Calculated properties

PBEsol run on SrEu4Mg (P4/mmm), cell parameters taken from SrCa4Mg finished: bulk modulus = 15 GPa
HSE06 run on AgSnGaF6 (P3) finished: calculated smallest direct gap = 5.266 eV
r2SCAN run on Pb2CdSnS4 (P4mm), +0.5% equibiaxial strain in (001) finished: energy relative to the unstrained cell = 0.425 meV/atom, mean in-plane stress, positive in tension = 0.654 GPa
PBEsol run on Ca2MoO5 (C2), -1.5% equibiaxial strain in (001) finished: energy relative to the unstrained cell = 2.943 meV/atom, mean in-plane stress, positive in tension = -1.841 GPa
SCAN run on paraelectric PbBi2Ta2O9 finished: calculated band gap = 2.1 eV
SevenNet-l3i5 (machine-learned potential) run on TcAgF6 (R-3) (remark: without LO-TO splitting) finished: highest zone-center phonon frequency = 566 cm⁻¹
vdW-DF-C09 run on Ag3CuSe2 (R32) finished: density of states within about 0.2 eV of the Fermi level = 0.056 states/eV per atom
RS-DDH run on Mg3WN4 (C2/m), -0.5% equibiaxial strain in (001) finished: calculated smallest direct gap = 3.983 eV
N12 run on Sc5Co4Pd (P4/mmm), -1% biaxial strain in the (001) plane finished: volume = 15 Å³ per atom
HSE06 run on Hg3WN4 (I-42m), -2% uniaxial strain parallel to [001] finished: calculated band gap = 0.8 eV
r2SCAN run on ZrTaCoSi2 (I-4m2) finished: density of states within about 0.2 eV of the Fermi level = 0.484 states/eV per atom, spin polarisation near the Fermi level = 4.47 %, shear modulus (Hill average) = 64.00 GPa, Young's modulus (Hill average) = 170.2 GPa, elastic constant C11 = 219.4 GPa, elastic constant C12 = 139.6 GPa
LDA+U run on FeCuSb2O6 (R3) finished: largest spin moment on one atom = 4.051 μB
revTPSS run on ordered Zr0.25Ti0.75Si0.75Ge0.25 (Pm) (remark: doubtful: it includes the strain energy of another functional's geometry) finished: formation energy = -0.9 eV per atom
HSE06 run on Sc3Ag3Te2Se4 (C2/m), +2.25% shear, axes [001] and [010] finished: mean distance to the nearest neighbour = 2.748 Å, shortest distance from Se to its first shell of neighbours = 2.671 Å, longest distance from Se to its first shell of neighbours = 3.031 Å
PBEsol run on V3Ta2Al (P4/mmm), cell parameters taken from V3W2Al finished: bulk modulus = 220 GPa
HSE06 run on Mn4GeTe5 (R-3m) (remark: not the ground state) finished: largest spin moment on one atom = 4.758 μB
PET-MAD-S 1.6 (machine-learned potential) run on WAlS4 (C2/m) (remark: without LO-TO splitting) finished: highest zone-center phonon frequency = 447 cm⁻¹
r2SCAN run on La2NiAs (Pnma) finished: volume = 25 Å³ per atom
PET-OMat-S (machine-learned potential) run on Co5Ni4 (I4/mmm) finished: bulk modulus = 181 GPa
PBEsol run on ordered ScAgTe1.75Se0.25 (R3m) finished: mean electron effective mass = 0.50 electron masses
vdW-DF-C09 run on C6H18Cr2N12 (R-3) finished: largest spin moment on one atom = 2.853 μB
PBEsol run on In3Sb2As (I-4m2) (remark: without LO-TO splitting) finished: highest zone-center phonon frequency = 194 cm⁻¹
PET-MAD-S 1.6 (machine-learned potential) run on ZnSe (zinc selenide), initial structure: zinc blende finished: energy relative to the rocksalt structure = -327.1 meV/atom
PET-MAD-S 1.6 (machine-learned potential) run on CuNiO2 (I4122), +2% equibiaxial strain in (100) finished: volume = 10 Å³ per atom
MEAM (force field) run on Mn6Fe3Co2Ni (Cm), Cm-ordered, unlike-pair fraction 67% finished: volume = 12 Å³ per atom
PBEsol run on ZnAg2SiTe3S (P1) finished: hole mass (harmonic mean over directions) = 0.199 m_e, shear modulus (Hill average) = 18.00 GPa, Young's modulus (Hill average) = 48.57 GPa, Poisson's ratio (Hill average) = 0.349, longitudinal speed of sound in a polycrystal = 3.701 km/s
r2SCAN run on Ti6Al2O (P-3m1) finished: calculated band gap = 0.0 eV
vdW-DF3-opt2 run on face-centered cubic argon finished: mean electron effective mass = 0.55 electron masses [experiment: electron mass = 0.45 m_e (solid, from Wannier series of methyl iodide impurity, impurity absorption spectra)]
RPA@r2SCAN run on Zn4O3S (I-42m) (remark: doubtful: it includes the strain energy of another functional's geometry) finished: formation energy = -1.5 eV per atom
optB86b-vdW run on Mn2SnAl (P4/mmm) finished: net magnetic moment = 1.1 μB per atom
SCAN run on Na2BeGeP2 (P3m1) finished: calculated band gap = 1.5 eV
PBEsol run on PbZrSe3 (Pm-3m) finished: volume = 28 Å³ per atom